Simulation summary

compound; symmetry; system; functional; remark; work function φ [eV]
(001) Au2Al surface; Pnma; 13.3 Å thin film; r²SCAN+SOC; -; 4.88
YCuBi2; P4/nmm; (100) surface, 9.0 Å film; DFT (r2SCAN); -; 3.93
(100) CaAuGa surface; C2/m; 7.7 Å thin film; hybrid DFT (HSE06); -; 2.88
(10-11) HfV6Ge6 surface; P6/mmm; 3.9 Å thin film; DFT-PBEsol; -; 4.56
Pd2Te; I4/mmm; (001) surface, 8.2 Å film; DFT (r2SCAN); -; 4.31
MoCoNi2; -; (001)-oriented film, ~8 Å slab cut parallel to {0001} of the hexagonal parent structure, with Pt occupying the outermost Co sites; DFT (r2SCAN); -; 5.30
(001) Y4Ga2N surface; I4/mmm; 22.3 Å thin film; DFT (r2SCAN); -; 2.82
SrPdAl3; -; (100)-oriented film, thickness of about 13 Å, with substitution of the outermost Al by Ga; DFT-PBEsol; -; 3.80
(11-20) RhSn surface; P63/mmc; 7.8 Å thin film; DFT (LDA); -; 4.70
Ag2Cu7; I4/mmm; (110) surface, 7.7 Å film; DFT (r2SCAN); -; 4.50
AgIn3; P-6m2; (11-20) surface, 4.8 Å film; r²SCAN+D3(BJ); -; 4.19
TiV2Se6; -; two-dimensional crystal; DFT (LDA); -; 5.28
(101) Nb2Co surface; I4/mcm; 5.7 Å thin film; hybrid DFT (HSE06); -; 4.10
(110) ScPtPdIn surface; F-43m; 4.6 Å thin film; HISS+SOC; -; 3.96
(100) TaCo4Al3 surface; I4/mmm; 6.1 Å thin film; HSE12; doubtful; 4.57
(10-11) Pd4Ag surface; R-3m; 4.8 Å thin film; hybrid DFT (HSE06); -; 4.93
(100) ZrNbN surface; P4/nmm; 4.9 Å thin film; hybrid DFT (HSE06); -; 3.11
Sn3S3Se2Te; Cm; two-dimensional crystal, 2L; rVV10; doubtful; 5.86
(001) TaNb2W2Si10 surface; Fmmm; 11.4 Å thin film; DFT-PBEsol; -; 4.48
(100) FeAlO4 surface; I41md; 9.3 Å thin film; DFT (r2SCAN); not the ground state; 7.78
Sc3Zr2Co2; C2/m; (001) surface, 7.4 Å film; BEEF-vdW; -; 2.86
(10-11) Ag7Cu2 surface; R-3; 8.3 Å thin film; r²SCAN+rVV10; -; 4.19
(100) Ag2CuSn surface; Pmmn; 9.2 Å thin film; DFT-PBEsol; -; 4.60
Zr3Te; P4/mmm; (110) surface, 7.8 Å film; hybrid DFT (HSE06); -; 3.73
WPt2Ni2; C2/m; (100) surface, 9.0 Å film; r²SCAN+rVV10; -; 5.09
IrPt; P4/nmm; (100) surface, 5.5 Å film; vdW-DF; -; 5.58
(110) Ir2Co2NiAl5 surface; P2/m; 5.3 Å thin film; DFT (r2SCAN); -; 4.50
Mg4Pd2GaAl; P-6m2; (11-20) surface, 10.9 Å film; DFT-PBEsol; -; 4.25
Ti6Bi2N; P-3m1; (0001) surface, 19.2 Å film; DFT (r2SCAN); -; 3.95
(110) CaYAuAg surface; F-43m; 10.1 Å thin film; DFT-PBEsol; -; 3.09
(001) scandium digermanide surface; Cmcm; 9.4 Å thin film; HISS; -; 4.16
(110) La5NS4 surface; I4/mmm; 11.5 Å thin film; HISS; -; 1.71